compound; case; functional; remark; Bader atomic charge of the Cu atom taking part in the reaction, at the transition state [e]; Bader atomic charge of the Hf atom taking part in the reaction, at the transition state [e]; Bader atomic charge of the Cl atom taking part in the reaction, at the transition state [e]
clean (111) surface of copper; "reaction HfCl4 → HfCl3* + Cl* at a full inhibitor layer of 1-hexene (bound by BuCHCH2 → C6H11* + ½ H2; 2.7 per nm²), A = 1.48 nm² per cell"; r²SCAN+rVV10; the inhibitors move aside, over an unknown barrier; 0.05; 2.25; -0.62